Computed values

We ran rev-vdW-DF2 on the band of the symmetric Hf-O stretch of O bonded to two Hf (mixed with the Hf-N stretch of N bonded to two C and Hf; Hf-O stretch of OH bonded to two Hf; one mode per cell) at the reacting site after the step Hf-O-H* + Hf(NMe2)4 → Hf-O-Hf(NMe2)3* + HNMe2 (earlier: HfCl4 binds at O-H and loses Cl as HCl, then H2O replaces the grafted group's Cl with OH, releasing HCl (three times)) on SiO2(101) (α-cristobalite, 4.9 single silanols/nm²) (1.6 nm² per periodic cell) (remark: such values missed their lab check in r2SCAN+rVV10; the product may have lower forms) and found that its harmonic normal-mode frequency is 527 cm⁻¹.